gas-phase reaction TaBr5 + H2 → TaHBr4 + HBr | ωB97M(2)//PBE0-D3(BJ) (remark: not checked against measurements) | reaction enthalpy at 298 K: 108.6 kJ mol⁻¹